transition-state theory on r²SCAN+rVV10 (no better than guessing on published processes) gives the initial uptake of (cyclopentadienyl)trimethoxohafnium with no inhibitor on pristine Cu(111) compared to a-Al2O3 with a surface OH density of 7.2 per nm² (under 10 Pa of precursor) (remark: this method missed its lab check on sticking probabilities; first steps on ideal surfaces, not a film's selectivity; one patch of a glass that a learned potential made; the slab has a lower form; this approach missed its lab check on selectivity) a log10 of the uptake rate ratio of Cu(111) to Al2O3 at 150 °C of -1.2.